First-principles data

With RPBE//r²SCAN+rVV10, we obtain for the reaction O-W(NtBu)2(NMe2)* + H → O-W(NtBu)2* + HNMe2 (ligand's removal by a hydrogen atom; following O-H* + W(NtBu)2(NMe2)2 → O-W(NtBu)2(NMe2)* + HNMe2; the grafted W is bonded to one O of the surface) on SiO2(101) (α-cristobalite, 4.9 single silanols/nm²) (computational cell spanning 1.63 nm^2) (remark: not checked against measurements; the surface has already gained unpaired spins) a reactant Ead (negative for exothermic adsorption) of -0.42 eV.
Calculations on the reaction GeH3(g) + H* → GeH4(g) (abstraction by a radical) at a surface Ge atom on Ge(001) surface with a 2×1 surface unit cell and H termination (2.56 nm² simulation cell) with HSE06-D3(BJ)//r²SCAN+rVV10 with a CCSD(T) cluster correction (remark: not checked against measurements) yield a pre-reaction adsorption energy, negative when bound of -0.22 eV, a reaction energy from separated reactants to separated products of -0.57 eV, a reaction energy excluding product desorption (separated reactants to adsorbed products) of -0.87 eV and an E_des (product) of 0.31 eV.
With rev-vdW-DF2//r²SCAN+rVV10, we obtain for the reaction Si-H* + Al2Me6 → Si-Al2Me5* + CH4 (ligand exchange on a hydrogen-ended surface) on Si(100)-2×1 fully terminated by H–Si–Si–H dimers (computational cell spanning 1.18 nm^2) (remark: not checked against measurements) a reactant Ead (negative for exothermic adsorption) of -0.52 eV, a reaction energy from separated reactants to separated products of -0.89 eV, an energy change on going from infinitely separated reactants to surface-bound products, before any desorb of -1.07 eV and an energy cost of releasing the product molecule from the surface into the gas phase of 0.18 eV.
With HSE06-D3(BJ)//r²SCAN+rVV10 with a ωB97M-V cluster correction, we obtain for the reaction CH3(g) + H* → CH4(g) (abstraction by a radical) at a surface Ge atom next to Ge on (001)-oriented silicon with a chemisorbed hydrogen adlayer (2×1 reconstruction) (computational cell spanning 2.36 nm^2) (remark: not checked against measurements) a reactant Ead (negative for exothermic adsorption) of -0.15 eV, a reaction energy from separated reactants to separated products of -1.57 eV, an energy change on going from infinitely separated reactants to surface-bound products, before any desorb of -1.71 eV and an energy cost of releasing the product molecule from the surface into the gas phase of 0.13 eV.
With HSE06-D3(BJ)//r²SCAN+rVV10 with a ωB97M-V cluster correction, we obtain for the reaction N-H* + W(NtBu)2(NMe2)2 → N-W(NtBu)(NHtBu)(NMe2)2* (addition across a double bond) on β-Si3N4(0001) terminated with 6.0 NH2 and 6.0 NH groups per nm² (computational cell spanning 1.50 nm^2) (remark: not checked against measurements) a reactant Ead (negative for exothermic adsorption) of -0.90 eV and a ΔE_rxn (separated reactants → product) of -0.07 eV.